Crystal, Space group, Case, Theory, Remark, Mean outward shift of the defect site's first shell of neighbours [Å], Largest shift of a host atom [Å]
CSi2, P3m1, "point defect v_{C} (q = 0) (site 1 of 2), 24-atom supercell", DFT-PBEsol, "doubtful: the cells may differ in a second way, such as a distortion that only some of them made, so their differences needn't come from the stated change", 0.035, 2.006
Cu2MoS6Sn, R3, "point defect Mo_{Cu} (q = 0) (6-fold site), 30-atom supercell", DFT-PBE, -, -0.073, 0.242
O16Sr2Zr7, R-3, "point defect v_{O} (q = 0) (site 1 of 4), 25-atom supercell", DFT-PBEsol, -, 0.045, 0.096
Ge2N6SiZn3, C2/m, "point defect v_{Zn} (q = 0) (site 1 of 2), 36-atom supercell", DFT (r2SCAN), -, 0.070, 0.167
MoRu7, Cmm2, "point defect v_{Ru} (q = 0) (site 4 of 4), 32-atom supercell", DFT-PBEsol, -, -0.010, 0.042
Se2Sn3Te, P-3m1, "point defect v_{Se} (q = 0), 24-atom supercell", DFT-PBEsol, -, -0.092, 0.164
Ag, C2/m, "neutral Ag vacancy (site 2 of 2), 27-atom cell", DFT (r2SCAN), -, -0.032, 0.039
Nb2S3Se, P3m1, "point defect v_{S} (q = 0) (site 1 of 3), 24-atom supercell", PBE+D3(BJ), -, 0.152, 0.414
Ag4Li2MgZn, R-3m, "point defect Mg_{Li} (q = 0), 32-atom supercell", DFT-PBE, -, 0.026, 0.060
W3Mo2N5, P-6m2, "neutral Mo vacancy, 40-atom cell", DFT-PBEsol, -, 0.015, 0.119
HgFeAl4S8, F-43m, "neutral S vacancy (next to 3 Al and 1 Hg), 28-atom cell", DFT-PBEsol, -, -0.274, 1.453
HfN2Ti, P1, "point defect v_{Hf} (q = 0) (site 3 of 3), 24-atom supercell", DFT-PBE, -, 0.076, 0.111
MoW6, C2/m, "point defect v_{W} (q = 0) (next to 2 Mo and 6 W), 28-atom supercell", DFT (r2SCAN), -, -0.022, 0.037
AsCa3Cl3, Pm-3m, "point defect v_{Cl} (q = 0), 28-atom supercell", DFT (r2SCAN), -, 0.016, 0.016
Mo4SSe7, P3m1, "point defect v_{Mo} (q = 0) (site 2 of 4), 36-atom supercell", r2SCAN+D3(BJ), -, 0.003, 0.024
Al3AsInPSb2, Pmm2, "point defect Al_{In} (q = 0), 32-atom supercell", DFT (r2SCAN), -, -0.137, 0.138
Mo2Si6W, C222, "point defect v_{W} (q = 0), 36-atom supercell", DFT (r2SCAN), -, -0.074, 0.121
AlGa3O6, Cm, "point defect v_{O} (q = 0) (site 4 of 6), 30-atom supercell", DFT-PBEsol, -, -0.031, 0.353
CMoNTa, P-6m2, "point defect Mo_{Ta} (q = 0) (next to 6 N), 32-atom supercell", DFT (r2SCAN), -, -0.013, 0.116
As2In4NP, P1, "point defect v_{N} (q = 0), 32-atom supercell", DFT-PBE, -, 0.132, 0.639
GeSiTi2, Pmmm, "point defect v_{Ti} (q = 0) (site 2 of 2), 32-atom supercell", DFT-PBE, -, -0.031, 0.078
stannite-type CuGaS4Zn2, -, "point defect v_{S} (q = 0), 32-atom supercell", DFT-PBEsol, -, -0.082, 0.630
Si5Sn, P21/m, "point defect v_{Sn} (q = 0), 24-atom supercell", DFT (r2SCAN), -, -0.395, 0.518
Hg2Te3Zn, C2, "point defect Zn_{Te} (q = 0) (2-fold site), 24-atom supercell", DFT (r2SCAN), -, -0.025, 0.408